First-principles data

## monoclinic Ga₂O₃, zirconium–vacancy complex (Zr_{Ga}–V_{Ga}), 4-fold O-coordinated Ga site (mean distance 1.84 Å) and 4-fold O-coordinated Ga site (mean distance 1.84 Å), total magnetic moment 1 μB for q = +1 and 2 μB for q = 0, metastable configuration for q = +1
HSE06 results
remark: it has rearranged away from the named sites; one charge is never the lowest (negative U); may be a broken-symmetry spin state; its two charges lie on unlike sites; such values missed their lab check
effective phonon energy (charge +1, along the +1/0 configuration coordinate): 35 meV
relaxation energy (charge 0, from the geometry of charge +1): 1.46 eV
Huang Rhys factor (charge 0, from the geometry of charge +1): 34
effective phonon energy (charge 0, along the +1/0 configuration coordinate): 38 meV
emission width at 0 K (electron capture at charge +1): 0.68 eV

## monoclinic Ga1 In1 O4 Zn1 (P2/m, monoclinic), aluminum–vacancy complex (Al_{Ga}–V_{Zn}), ordered cations, spin moment of 1 μB in the +1 charge state and 0 μB in the 0 charge state
r²SCAN results
remark: one charge is never the lowest (negative U); the spin is unsure; such values missed their lab check
effective phonon energy (charge +1, along the +1/0 configuration coordinate): 23 meV
relaxation energy (charge 0, from the geometry of charge +1): 1.28 eV
Huang Rhys factor (charge 0, from the geometry of charge +1): 42
effective phonon energy (charge 0, along the +1/0 configuration coordinate): 27 meV